Simulation summary

crystal & symmetry & functional & formation energy [eV/atom] \\
\hline
LiLuTe2 & R-3m & PET-OMat-S+D3(BJ) (machine-learned potential) & -1.3 \\